[r2SCAN on HSE06 geometries] α-Al2O3 (space group R-3c), pair made of a Zr substitutional on Al and a Ca substitutional on Al, charge +2, spin 1, about C1 symmetry, nucleus: O with 3 Al at 1.87 to 1.94 Å, 1 O at 2.13 Å and 1 Ca at 2.14 Å, 2.13 Å from the atom with the most spin (remark: in a test radical the isotropic part was over 25% off the all-electron value): isotropic ¹⁷O hyperfine coupling a = -41.3 MHz, axial ¹⁷O hyperfine coupling b (A∥ = a + 2b) = -34.5 MHz
[one-shot HSE06 on r2SCAN+rVV10 orbitals and geometries] a free-standing (101) film of 3 cation layers cut from tetragonal (P42/nmc) HfO2, indexed on a 3.6 × 3.6 × 5.2 Å cell, with 4 H2O taken up on each face per 45 Å² cell (remark: the same calculation in r2SCAN+rVV10 missed its lab check; the bare film is only metastable; it may have no barrier to the lower form; only metastable): energy change from the bare film (per H2O taken up, negative if favorable) = -0.961 eV
[r2SCAN+rVV10] Sr-substituted polar orthorhombic HfO2 with Sr on 3.12% of cation sites and 1.56% of the O sites vacant to compensate it, (001) film at +2% biaxial strain, one quasi-random Hf31SrO63 cell, uniform polarization reversal with oxygen crossing the cation planes, through Pbcm: volume per cation site (at the transition state) = 33.21 Å³, theoretical band gap (at the transition state) = 3.54 eV
[HSE06 ΔSCF] SiO2 film on (11-20)-oriented 4H-SiC, Si atom (bonded to 4 O at 1.62 to 1.86 Å; 2.3 Å from the defect's centre; 1.9 Å into the amorphous SiO2 from the interface) at an O vacancy (charge +2; 2.0 Å into the amorphous SiO2 from the interface) in a stack (remark: atoms' shifts narrowly missed their lab check; one small model of the interface; atoms move off their sites; the frozen core made Si's shifts 12% too large in test molecules): core-level Si 2p binding-energy shift (relative to the same atom without the defect) = 2.28 eV
[harmonic transition-state theory on rev-vdW-DF2] elementary step HCOOH* → HCOO* + H* on CO-covered Ir(111) with 7.8 preadsorbed CO per nm², 1.03 nm² cell (remark: this method missed its lab check on clean surfaces' barriers; the layer rearranges into a higher form than its reference, and a lower one may exist; any barrier to entering the layer is left out): log10 of the reaction probability per collision from the gas (300 °C, if the layer doesn't block it) = -2.9
[RPBE-D3//r2SCAN+rVV10] hexafluorobutadiene adsorbed on fluorinated bixbyite In2O3(111), with 3.4 bridging F per nm², coverage 0.56 per nm², intact (remark: not checked against measurements; electrons probably enter the slab's conduction band, so it's sensitive to the cell and method; a lower structure may have been missed; a bond of the surface opens): adsorption energy (negative if bound) = -1.22 eV
[r2SCAN+rVV10] vitreous Al3O3N, one Kr atom, at one cell's lowest site, centred 1.05 Å from the nearest atom of the undisturbed glass, closest contact Kr to Al 2.58 Å (remark: not checked against measurements; a learned potential made the glass; bonds of the glass change): solution energy (from the free gas, negative if bound) = 2.00 eV, zero-point correction to the solution energy = 0.02 eV
[harmonic transition-state theory on rev-vdW-DF2] the reaction SiH2Cl2* → SiH2Cl* + Cl* on Co/Si-terminated CoSi(100) precovered with 1.9 (EtCp) per nm², 1.56 nm² cell (remark: this method missed its lab check on clean surfaces' barriers; it may split as it lands; the barrier may be too high, as the path starts above the reactants' lowest state): log10 of the forward rate constant in s⁻¹ (200 °C) = 5.5, log10 of the forward rate constant in s⁻¹ (300 °C) = 6.8, log10 of the forward rate constant in s⁻¹ (400 °C) = 7.7
[DFT (PBEsol)] α-cristobalite SiO2(101) with 4.9 single silanols per nm², band of the bend of OH bonded to Ru and Si (mixed with the bend of CH bonded to two C and Ru; one mode per cell) at the reacting site after the step Ru(chd)(CO)3 → Ru(chd)(CO)2* + CO (chd = 1,3-cyclohexadiene), 1.6 nm² cell (remark: such values missed their lab check in r2SCAN+rVV10; the product may have lower forms): harmonic wavenumber = 1075 cm-1
[HSE06 hybrid DFT] interstitial-type O defect near the boundary of non-crystalline HfO2 on non-crystalline InGaZnO4, 3.8 Å into the amorphous HfO2 from interface 1, bonded to 3 Hf at charge +2, bonded to 1 Ga + 2 Hf + 1 In at charge -2 (remark: one site in one model; a metastable level; the defect moves or rebonds away from this site; its depth differs with its charge; this method missed its lab check): transition level above valence band of amorphous InGaZnO4 (-1/-2) = 1.08 eV, transition level below conduction band of amorphous InGaZnO4 (-1/-2) = 1.55 eV, transition level above valence band of amorphous HfO2 (-1/-2) = 0.77 eV, transition level below conduction band of amorphous HfO2 (-1/-2) = 4.79 eV
[r2SCAN on HSE06 geometries] monoclinic O2Zr, In substitutional on Zr, charge +1, spin 1, about C1 symmetry, nucleus: O with 2 Zr at 2.08 to 2.13 Å and 1 O at 2.32 Å, 2.98 Å from the atom with the most spin (remark: a lower, rearranged state exists): quadrupole coupling eQVzz/h of ¹⁷O = -10.5 MHz, net spin on the atom (in its Voronoi cell) = 0.596 electrons
[r2SCAN-D4//rev-vdW-DF2] solid Ru(C15H19)2 (C15H19 has SMILES CC(C)c1c[c-](C(C)C)c2ccccc12), molecular crystal, space group P21/c, 4 formula units per primitive cell, hypothetical packing copied from the Fe analogue (remark: the same calculation in rev-vdW-DF2 missed its lab check on differences between like compounds): static sublimation energy (no vibrations) = 129.4 kJ/mol, sublimation enthalpy at 298 K (estimated as the static energy minus 2RT) = 124.5 kJ/mol, D4 dispersion part of the static sublimation energy = 98.7 kJ/mol
[rev-vdW-DF2] reaction MoHCp(CO)3* → MoH(cyclo[CCHCHCHCH])(CO)3* + H* on Mo(110) precovered with 9.1 CO per nm², 1.75 nm² cell (remark: the barrier may be too high, as the path starts above the reactants' lowest state; a lower path, on which other bonds change too, may exist): C-H distance in the transition state (breaking bond) = 1.49 Å, magnitude of the transition state's imaginary frequency (rigid slab) = 989 cm-1, net Bader charge on the adsorbate in the transition state = -1.79 e, zero-point correction to the forward barrier = -0.15 eV
[HSE06 on r2SCAN geometries] AsGa (space group F-43m), O interstitial at the Ga core of the vacancy-type Frank partial, Burgers vector 1/3⟨111⟩, line along ⟨110⟩, fault plane (111), lowest core structure found, one defect per 16.0 Å of line (remark: not checked against measurements): most stable charge state (at the core, Fermi level at mid-gap) = 0.00 e, most stable charge state (in the bulk, Fermi level at mid-gap) = 0.00 e, transition level above the bulk valence band (0/-2, at the core) = 0.93 eV, transition level above the bulk valence band (0/-2, in the bulk) = 1.26 eV
[RPBE//rev-vdW-DF2] NH3 adsorbed on Al/Cu-terminated θ-CuAl2(101) (remark: the same calculation in rev-vdW-DF2 missed its lab check): adsorption energy (negative if bound) = -0.50 eV
[HSE06-D3(BJ)//r2SCAN+rVV10] Si(100)-(2×1), with one H on each dimer atom, etch step (*Si)2(*SiH)Si• + CHF3(g) → (*Si)2(*SiH)SiF + CHF2(g) (the dangling bond taking F from CHF3), 1.18 nm² cell (remark: its k-points omit Γ, so the gap may be too wide): lowest unoccupied level of the slab (after the step, with any gaseous product gone, relative to vacuum) = -3.61 eV